DFT results

r²SCAN gives the (1 1 0) face of HgTl in Pm-3m (5.3 Å thin film) a work function of 3.80 eV.

r²SCAN+SOC gives the (0 0 1) face of Ba8Ca in I4/mmm (9.4 Å thin film) a work function of 2.29 eV.

HSE gives the (0 0 1) face of Hf2CrN3 in I4/mmm (13.1 Å thin film) a work function of 1.81 eV.

r²SCAN predicts that the (11-20) face of Pt2NiGe4 in R-3m (5.9 Å thin film) has a work function of 4.78 eV.

r²SCAN predicts that the (0 1 0) face of Sc2WBiO8 in Cmmm (3.4 Å thin film) (remark: doubtful) has a work function of 5.70 eV.

HSE predicts that the (1 0 0) face of Ni3Fe in P4/nmm (4.9 Å thin film) has a work function of 4.16 eV.

GGA-PBEsol predicts that the (11-20) face of Hf3Ti2In3 in P6_3/mcm (8.2 Å thin film) has a work function of 4.56 eV.

r²SCAN gives the (1 0 0) face of CuNiO2 in C2/m (9.7 Å thin film) (remark: doubtful) a work function of 4.58 eV.

HISS predicts that a (111) film of YbPb3 (about 8 Å thick, with In for the outermost Pb) (remark: doubtful) has a work function of 3.66 eV.

vdW-DF3-opt2 gives the (1 1 0) face of Zr8N3O2 in C2/m (11.0 Å thin film) a work function of 3.38 eV.

r²SCAN gives the (10-10) face of Mg3CuAl3Ge2 in P-62m (5.8 Å thin film) (remark: doubtful) a work function of 4.20 eV.

r²SCAN predicts that the (1 0 0) face of LaYSbO2 in I4mm (7.8 Å thin film) (remark: doubtful) has a work function of 3.19 eV.

AM05 gives the (1 0 1) face of Zr4PtGa in P4/mcc (4.2 Å thin film) a work function of 3.25 eV.

GGA-PBEsol gives the (001) surface of RhPt in P4/nmm (7.7 Å film) a work function of 5.60 eV.

r²SCAN gives the (0001) face of TaRh3 in R-3m (11.0 Å thin film) a work function of 4.90 eV.

HSE03 gives the (1 0 0) face of NiAl2 in I4/mmm (8.0 Å thin film) a work function of 4.64 eV.